Computed values

Calculations on a tetragonal Ba₅Sr₄Mg(110) slab (P4/mmm, tetragonal) (t_film = 12.3 Å) with DFT (r2SCAN) (remark: doubtful) yield a density of states within about 0.2 eV of the Fermi energy of 1.375 states/eV per atom.
Calculations on a neutral Al-on-Ga antisite in tetragonal ordered In₀.₅Ga₀.₂₅Al₀.₂₅Sb (P4̄m2, tetragonal) (32-atom cell, chemical potentials of the pure elements) with DFT (r2SCAN) yield a defect formation energy of -0.11 eV.